Calculated properties

Formula; Symmetry; Case; Functional; Remark; Result
rhombohedral Fe2PtNi; R-3m; -; DFT-PBEsol; -; V/N 12 A^3/atom
monoclinic Ta6W5Al; C2/m; neutral V_Ta (next to 2 Al, 6 Ta and 6 W), relative to the pure elements, supercell of 24 atoms; DFT-PBEsol; -; defect formation enthalpy ΔHf 4.1 eV
monoclinic SnSiGeSe6; C2; -; PET-MAD-S 1.6+D3(BJ) (machine-learned potential); -; bulk modulus 24 GPa
Nb5Te4; I4/m; Mo substituting for Nb (12-fold site), 1 in 15; PET-MAD-S 1.6 (machine-learned potential); doubtful: a reported test of magnetic order or of stability may not show what is said of it; substitution energy E_sub 0.3 eV
tetragonal RhPd8(1 1 0); I4/mmm; 11.6-Å-thick slab; DFT-r2SCAN; -; near-Fermi-level density of states (DOS, window half-width ≈ 0.2 eV) 2.083 states/eV per atom
trigonal NbFe3Ga2(10-10); P-3m1; 7.1-Å-thick slab; DFT-PBEsol; -; total magnetic moment per atom 0.6 μB/atom
monoclinic MgZnGa; C2/m; neutral Ar_i, relative to the pure elements, supercell of 24 atoms; DFT-r2SCAN; -; defect formation enthalpy ΔHf 4.3 eV
Nb4B2SnS; P-6m2; -; DFT-HSE06; doubtful: the average over energy may be far from the value at the Fermi level itself, and can even change the other way; near-Fermi-level density of states (DOS, window half-width ≈ 0.4 eV) 0.313 states/eV per atom
InGaAsSb; P2221; (110) surface, 13.0 Å film; DFT-r2SCAN; -; specific surface energy 0.5 J/m^2
monoclinic Ta3W2Mo3P8; Pm; neutral V_P (site 8 of 8), relative to the pure elements, supercell of 32 atoms; PET-MAD-S 1.6 (machine-learned potential); -; defect formation enthalpy ΔHf 3.0 eV
cubic Fe3As; Pm-3m; -; HSEsol; -; "near-Fermi-level density of states (DOS, window half-width ≈ 0.2 eV) 0.213 states/eV per atom; spin polarization near the Fermi level 7.32 %; highest spin moment of any atom 2.993 Bohr magnetons"
Sb4S3Te3; P1; Sn substituting for Sb (next to 2 S), 1 in 12; DFT-HSE06; -; "theoretical largest spacing between adjacent energy levels near the Fermi level 0.938 eV; theoretical energy of the lowest unoccupied state relative to the highest occupied state 0.000 eV"